Computed values

formula & case & theory & remark & ⁶⁹Ga isotropic hyperfine coupling [MHz] & dipolar hyperfine coupling T(⁶⁹Ga) (A∥ = A_iso + 2T) [MHz] \\
\hline
hexagonal GaN & Li incorporated on the Ga sublattice adjacent to Zn incorporated on the Ga sublattice, charge -1, spin 1, about Cs symmetry, nucleus: Ga with 4 N at 1.90 to 1.95 Å, 1.95 Å from the atom with the most spin, mean of 2 alike & r²SCAN on HSE06 geometries & the isotropic part lacks core polarization; in a test radical the isotropic part was over 25% off the all-electron value & -50.6 & 0.85 \\